With DFT-LDA, we obtain for a freestanding sheet of ScNbN2Br2 (Pmm2, #25) (layer count 1) a cleavage energy Ecl of 0.27 J/m^2. With GFN1-xTB (tight binding), we obtain for CoPtNi2Si4 (P21/m, #11) (remark: doubtful: it relaxed to a cell whose proportions differ from the given one's by over 8%) an average volume per atom of 14.0 Å³ per atom. With r2SCAN meta-GGA, we obtain for neutral V_Ti in TiMoN2 (Pmm2, #25) (supercell size: 32 atoms) a mean outward NN displacement Δr around the defect of 0.105 angstrom and a largest displacement of a host atom of 0.163 angstrom. With MACE-MPA-0+D3(BJ) (machine-learned potential), we obtain for a freestanding sheet of ScAgBr4 (P2/m, #10) (layer count 1) a cleavage energy Ecl of 0.23 J/m^2. Calculations on Au substituting for Cu in AlCu (P63/mmc) (1 in 18) with DFT (PBEsol) yield a cell length a of 2.761 angstrom, a lattice parameter c of 8.130 angstrom, an average of the 12 shortest interatomic distances from the doping site of 2.724 angstrom and a change in cell volume per atom of 1.308 %. Calculations on La_Ta in TaWS4 (P-6m2, #187) (1/4 substitution) with optB88-vdW (remark: doubtful: it includes the strain energy of another functional's geometry) yield a substitution energy of 2.44 eV. With RPBE+D3, we obtain for a freestanding sheet of BiSbS3 (Pnma, #62) (2 monolayers) an EA of 3.87 eV. Calculations on the (11-20) surface of AlBNSb (R3m) (6.8 Å film) with DFT (PBEsol) yield an ionization energy of 4.38 eV. As measured, bulk AlSb (F-43m) has a smallest direct gap of 2.3 eV (300 K). With DFT (PBE), we obtain for the (110) surface of AlSb (F-43m) (17.4 Å film) a computed minimum vertical band gap of 1.292 eV. With DFT (PBEsol), we obtain for C_N (next to 4 Nb and 2 Ta) in ordered Ta0.5Nb0.5N (Pmm2, #25) (1/16 substitution) a cell length a of 2.862 angstrom, a b lattice parameter of 2.935 angstrom, a lattice parameter c of 5.087 angstrom, an average of the 6 shortest interatomic distances from the doping site of 2.215 angstrom and a change in cell volume per atom of 0.268 %. Calculations on Si2GeO6 (C2, #5) with DFT (PBEsol) yield a computed VBM–CBM gap of 4.68 eV. Calculations on the CSi7 (11-20) surface (P3m1, #156) (5.4 Å thick film) with WC yield an average DOS within approximately ±0.2 eV of the Fermi level of 0.207 states/eV per atom.